Simulation summary

Ag2In2Te3S (space group C2) / G0W0 from r2SCAN (with r2SCAN's spin-orbit coupling added) / computed least direct gap by G0W0 with spin-orbit coupling 0.98 eV / computed excess of the least direct gap over the band gap by G0W0 with spin-orbit coupling 0.00 eV
LiCa4B3N6 (space group Im-3m) / G0W0 from r2SCAN / computed least direct gap by G0W0 with spin-orbit coupling 4.87 eV / computed excess of the least direct gap over the band gap by G0W0 with spin-orbit coupling 0.77 eV